DFT results

DFT-r2SCAN predicts that BAs (F-43m, no. 216) (under equibiaxial tensile strain in the (111) plane, relaxed along the normal) has an in-plane normal stress σ_[1-10] at σ_max (+ for tension) of 27.8 GPa, an in-plane normal stress perpendicular to [1-10] at maximum stress (tension positive) of 27.8 GPa, a shortest B–As bond length at peak stress among bonds present in the unstrained crystal of 2.06 Å and a maximum B–As bond length at peak stress (bonds as defined in the unstrained crystal) of 2.39 Å.

HSE06 on r2SCAN geometries predicts that an O atom (bonded to 2 In and 1 Ga; to 2 In, 1 Ga and 1 Zn without the defect; 3.30 Å from the defect) at an O vacancy with one H 3.9 Å away (charge -1; as H on metal; the missing O was bonded to 2 In and 1 Ga; the metals nearest to the vacant site are In at 1.6 Å, In at 2.0 Å, In at 2.9 Å, In at 3.5 Å and Ga at 3.5 Å) in amorphous InGaZnO4 with a low mass density of 5.24 g cm⁻³ (remark: such values missed their lab check; a learned potential made the glass; metals trap two of the electrons, and in HSE06 such forms are almost never as stable as charge +1) has an oxygen-17 quadrupolar coupling C_Q of 3.02 MHz.

r2SCAN on HSE06 geometries predicts that a Mg–vacancy defect pair (Mg(B)–v(N)) in c-BN (charge +1, spin 1/2, about C3v symmetry, nucleus: Mg with 3 N at 1.91 Å, part of the defect, 2.48 Å from the atom with the most spin) has a ²⁵Mg quadrupolar coupling constant CQ of 4.37 MHz and a Voronoi spin population of the atom of 0.161 electrons.

rev-vdW-DF2 gives the reaction Ru(cymene)(chd)* → Ru(cyclo[C(CH(CH3)2)CHCHC(CH2)CHCH])(chd)* + H* on Ru(0001) precovered with 7.5 O per nm² (1.59 nm² cell, chd: 1,3-cyclohexadiene, cymene: p-cymene) a C–H distance in the transition state, breaking bond of 1.57 Å, a magnitude of the imaginary frequency at the transition state in the rigid-slab approximation of 945 cm-1, a transition-state net Bader charge of the adsorbate of 0.24 e and a change in forward activation energy on including zero-point energy of -0.19 eV.

r2SCAN on r2SCAN+rVV10 geometries gives the reaction Si-O + HCl → Si-Cl + H-O of one molecule with one Si-O bond in SiO2 (amorphous, low density) (one scissile bond of 1.62 Å selected for a low-lying transition state, with 4 O around the target Si and 2 Si around the leaving O, whose other bond is at 123° to it) (remark: barely checked against measurements; the glass is a bond-switching model; probably about 0.2 eV too low, to judge by coupled cluster on molecules; the attacked bond doesn't fully break) a reaction barrier measured from the free molecule and the empty glass of 0.80 eV and an E_act with respect to the molecule's most favorable state next to the bond of 0.97 eV.

HSE06 ΔSCF on r2SCAN geometries predicts that a Ga atom (with a share of the trapped electrons; neighbours O at 1.87, 1.88 and 1.95 Å; nearest metal Zn at 2.39 Å; 1.68 Å from the defect) at an O vacancy (charge 0; the missing O was bonded to 2 Ga and 1 Zn; nearest metals Ga at 1.7 Å, Zn at 1.9 Å, Ga at 2.9 Å, Ga at 3.0 Å and Ga at 3.6 Å) in amorphous Ga-Zn-O with Ga:Zn = 1:1 (remark: not checked against measurements; a learned potential made the glass; includes a lasting rearrangement of the glass) has a Ga 2p core-level binding energy shift relative to the Ga average in the defect-free film of -0.47 eV.

r2SCAN molecular dynamics predicts that one impact of a neutral 50 eV Ar atom on rearranged form of bare β-Si3N4(0001) (incident at 75° from the normal, on a line that passes 1.55 Å from N 0.5 Å below the top and 1.64 Å from Si 0.9 Å below the top, slab at 0 K, depths below the host's highest atom, negative above it) (remark: one trajectory, not a mean) has an increase in potential energy at t = 0.8 fs of -0.01 eV, an increase in potential energy at t = 5 fs of 0.00 eV, an increase in potential energy at t = 9.2 fs of -0.01 eV, an increase in potential energy at t = 13.4 fs of -0.03 eV, an increase in potential energy at t = 17.6 fs of -0.05 eV and an increase in potential energy at t = 21.7 fs of -0.03 eV.

LAK on r2SCAN geometries gives an O atom (bonded to 4 Zn; 2.91 Å from the defect) at an O vacancy holding one H (charge -1; as H on metal; the missing O was bonded to 5 Zn; nearest metals Zn at 2.0 Å, Zn at 2.0 Å, Zn at 2.2 Å, Zn at 2.4 Å and Zn at 2.5 Å) in amorphous Ga-Zn-O with Ga:Zn = 1:5 (remark: such values missed their lab check; a learned potential made the glass; it may ionize in a larger cell; metals trap two of the electrons, and in HSE06 such forms are almost never as stable as charge +1; the sign means little, as η is near 1) an oxygen-17 quadrupolar coupling C_Q of -3.14 MHz.